First-principles data

RuO4 adsorbed on Ru(0001) precovered with 5.9 CO per nm², 1.02 nm² cell
functional: rev-vdW-DF2
remark: a pose with a barely broken bond is lower; an adsorbed state may be short-lived; it may split as it lands
net Bader charge on the adsorbate: -1.03 e
work function change on adsorption: 0.20 eV
highest harmonic wavenumber of the adsorbate: 913 cm-1

BCl on the (321) surface of molybdenum
functional: rev-vdW-DF2
remark: some starts fell apart, so it may be short-lived
net Bader charge on the adsorbate: -0.87 e
work function change on adsorption (one adsorbate per 1.11 nm²): 0.02 eV
highest harmonic wavenumber of the adsorbate: 583 cm-1